DFT (PBEsol) gives perovskite KNbO3 ((111) film at +2% biaxial strain, space group Cm, pseudocubic axes a ≤ b ≤ c) (remark: not checked against measurements) a polar displacement parallel to a averaged over niobium sites of 0.126 Å, a mean polar displacement Δ_Nb along b of 0.125 Å and an average polar displacement of Nb along c of 0.125 Å. r2SCAN meta-GGA predicts that oxygen-site nitrogen adjacent to a vacant oxygen site in rhombohedral LAO (charge +3, C1 symmetry, further mode above the host's phonon bands: the highest of 3, largest on an O with 2 Al and 3 La as neighbours) has a harmonic frequency of 862 1/cm. r²SCAN+rVV10//rev-vdW-DF2 gives CN/RuAl(110), Al/Ru-terminated surface (lateral cell area: 1.01 nm²) (remark: not checked against measurements; the slab's lower magnetic state isn't used) a ΔE_f per adsorbate at θ = 10.9 nm⁻² (ref. CH4(g), NH3(g), H2(g)) of 2.75 eV and a ΔE_f per adsorbate at θ = 11.8 nm⁻² (ref. CH4(g), NH3(g), H2(g)) of 2.95 eV. r²SCAN+rVV10//rev-vdW-DF2 predicts that the CCHCH2CHCCHCH2CH ring adsorbed on Pt(111) (remark: the same calculation in rev-vdW-DF2 missed its lab check) has a formation energy relative to CH4(g) and H2(g) of 7.86 eV. r2SCAN meta-GGA gives a Ga dangling bond with three N back-bonds plus an added H atom near the interface between SiO2 and GaN(1-100) (at a depth of 0.6 Å in the GaN from interface 1) (remark: one site in one model; a lower structure may be missing; the passivant doesn't stay bonded at the defect; the defect moves or rebonds away from this site; its depth differs with its charge; not checked against measurements) an energy released on binding a free H atom, with the defect in charge state +1 both before and after of 1.85 eV. r2SCAN meta-GGA predicts that selenium-site phosphorus adjacent to tungsten-site rhenium in 2H-tungsten diselenide (2H polytype, at the measured lattice, charge 0, atom: Re with 1 P at 2.42 Å and 5 Se at 2.50 to 2.51 Å, part of the defect) has a Re Bader charge q (ground state) of 0.54 e. DD-RSH-CAM predicts that silver at an interstitial site in alpha-gallium(III) oxide (space group R-3c, no. 167) has a nearest-neighbor Ag-O distance (charge state +4) of 1.93 Å, a nearest-neighbor Ag-O distance (charge state +3) of 2.03 Å, a nearest-neighbor Ag-O distance (charge state +2) of 2.09 Å and a nearest-neighbor Ag-O distance (charge state +1) of 2.19 Å. PBEsol at r²SCAN's lattice gives hafnium-site magnesium adjacent to hafnium-site silicon in ordered Hf0.5Zr0.5O2 (space group Pc, no. 7) (polar orthorhombic phase, Hf and Zr in alternate (001) planes, charge -2, C1 symmetry, local vibrational mode: the 2nd highest of 3) (remark: its lab check passed, but had no case like this) a harmonic frequency of 860 1/cm. r²SCAN+rVV10 predicts that a substrate-free ultrathin film of anatase-type TiO2 (parent space group I41/amd, (101) orientation, 6 cation layers) (Ca-doped on Ti sites in a 2×1 cell, 1 Ca and 1 O vacancy per 39 Å² cell, bare, dopants in the middle layers) (remark: not checked against measurements) has a solution energy (taking up rock-salt CaO and giving off rutile TiO2) of 1.554 eV per Ca and an absolute change on doping in the vacuum-level difference between the two faces of 0.06 eV. DFT (PBEsol) gives the band of the Hf-O stretch of O bonded to two Al and Hf (mixed with the Al-O stretch of O bonded to two Al and Hf; one mode per cell) at the reacting site after the step O-HfCl3* + H2O → O-HfCl2(OH)* + HCl (earlier: HfCl4 binds at O-H and loses Cl as HCl) on hydroxylated α-Al2O3(0001) surface with 15.3 bridging OH groups per nm² (A_cell = 1.4 nm²) (remark: not checked against measurements; the product may have lower forms) a surface-normal component of the infrared intensity per cell of 100 km/mol. r²SCAN+rVV10 gives the etch step (*N)2(*NH)SiH + HF(g) → (*N)2(*NH)SiF + H2(g) (HF replacing H) on β-Si3N4(0001) with 6.0 Si-H and 6.0 NH per nm² (1.50 nm² slab model) (remark: not checked against measurements) a reactant adsorption energy (negative if bound) of -0.52 eV, a reaction energy from separated reactants to separated products of -1.62 eV, a ΔE (separated reactants → adsorbed products) of -1.69 eV and a desorption energy of the gas-phase product of 0.06 eV. optB88-vdW//rev-vdW-DF2 predicts that RuF5 on Ru/Si-terminated RuSi(110) (CsCl type) with 6.2 Cl/nm² precoverage (lateral cell area: 0.97 nm²) (remark: the same calculation in rev-vdW-DF2 missed its lab check on clean surfaces; the surface itself rearranges; an adsorbed state may be short-lived; the search may have missed a lower arrangement of the layer) has an E_ads (negative if bound) of -3.15 eV and an E_ads − E_ads(clean surface), positive if weaker of 1.52 eV.